DFT results

Formula & Symmetry & Case & Theory & Remark & Result \\
\hline
Sc5AlN6 & C2/m & - & PBE & - & a 9.945 Å; unit cell dimension b 4.481 Å; c-axis lattice parameter 6.293 Å; density ρ 4.190 g cm⁻³; mean NN distance 2.189 Å; conventional-cell β 108.4 deg \\
AlB2-type B2Hf & P6/mmm & at 4 GPa & PBEsol & without LO-TO splitting & top zone-centre optical mode 838 cm⁻¹ \\